Task: estimate the scalar-relativistic r2SCAN result for an isolated pair of neutral N and Br atoms (lowest electronic state found, positive if the Br end is positive).
Answer: dipole moment at a separation of 0.125 Å 0.51 D, dipole moment at a separation of 0.15 Å 0.31 D, dipole moment at a separation of 0.2 Å -4.73 D, dipole moment at a separation of 0.25 Å -3.90 D, dipole moment at a separation of 0.3 Å -0.32 D and dipole moment at a separation of 0.35 Å 0.21 D

Q: What does PBE0-D3(BJ) give for gaseous [In(OH)3]2?
A: The molecular dipole is 0.03 D, the E(HOMO) is -8.52 eV, the calculated ε_LUMO − ε_HOMO is 6.43 eV, the zero-point vibrational correction is 210.9 kJ mol⁻¹, the standard entropy S° at 298 K is 513 J/(mol K) and the harmonic vibrational frequency of the most intense IR band is 3907 cm-1.

Q: What does rev-vdW-DF2 give for gaseous Al2(C4H10NO)2(Me)4 (C4H10NO has SMILES CNCCC[O-]) (from the crystal with space group P21/c, 2 formula units per primitive cell)?
A: The total dipole moment μ_tot is 0.00 D, the lowest harmonic frequency ω_min is 27 cm-1, the mean Al–O bond distance is 1.916 Å, the mean Al–C bond distance is 2.002 Å and the mean Al–N bond distance is 2.232 Å.

Task: estimate the ωB97M-V without VV10//ωB97X-D3(BJ) result for gaseous Co(SiH3) (name: (silyl)cobalt).
Answer: μ_tot 3.33 D

Task: estimate the ωB97M-V without VV10//ωB97X-D3(BJ) result for gaseous Hf(NH2)2(NMe2)2 (name: diamidobis(dimethylamido)hafnium).
Answer: μ_tot 0.32 D

Task: estimate the rev-vdW-DF2 result for gaseous W(C2HF2N)(CO)5 (C2HF2N has SMILES [C-]#[N+]C(F)F) (from the crystal with space group P-1, 2 formula units per primitive cell, hypothetical packing copied from the Cr analogue).
Answer: total dipole moment μ_tot 2.05 D and mean W–C bond distance 2.055 Å

Q: What does scalar-relativistic r2SCAN give for an isolated neutral He–Y atom pair (lowest electronic state located, positive if the negative end points away from Y)?
A: The dipole moment at a separation of 0.7 Å is 1.28 D, the dipole moment at a separation of 0.8 Å is 1.72 D, the dipole moment at a separation of 0.9 Å is 1.97 D, the dipole moment at a separation of 1 Å is 2.01 D, the dipole moment at a separation of 1.1 Å is 1.56 D and the dipole moment at a separation of 1.2 Å is 1.06 D.

Task: estimate the scalar-relativistic r2SCAN result for an isolated neutral Mn–Fe atom pair (lowest electronic state located, positive if the negative end points away from Fe).
Answer: dipole moment at a separation of 1.1 Å -0.23 D, dipole moment at a separation of 1.2 Å -0.24 D, dipole moment at a separation of 1.3 Å -0.26 D, dipole moment at a separation of 1.4 Å -0.22 D, dipole moment at a separation of 1.5 Å -0.26 D and dipole moment at a separation of 1.6 Å 0.27 D

Q: What does ωB97M-V without VV10//ωB97X-D3(BJ) give for gaseous Te(vinyl) (name: vinyltellurium)?
A: The μ_tot is 1.39 D.

Task: estimate the ωB97M-V without VV10//ωB97X-D3(BJ) result for gaseous SnMe(OMe)3 (name: trimethoxo(methyl)tin).
Answer: μ_tot 0.14 D

Q: What does PBE0-D3(BJ) give for gaseous LaCl2(NiPr2)?
A: The molecular dipole is 4.57 D, the E(HOMO) is -6.41 eV, the calculated ε_LUMO − ε_HOMO is 4.73 eV, the zero-point vibrational correction is 511.8 kJ mol⁻¹, the standard entropy S° at 298 K is 524 J/(mol K) and the harmonic vibrational frequency of the most intense IR band is 1215 cm-1.

Task: estimate the scalar-relativistic r2SCAN result for an isolated neutral Ar–Ti atom pair (lowest electronic state located, positive if the negative end points away from Ti).
Answer: dipole moment at a separation of 0.5 Å 2.08 D, dipole moment at a separation of 0.6 Å -0.43 D, dipole moment at a separation of 0.7 Å 0.63 D, dipole moment at a separation of 0.8 Å 1.23 D, dipole moment at a separation of 0.9 Å 1.43 D and dipole moment at a separation of 1 Å 1.05 D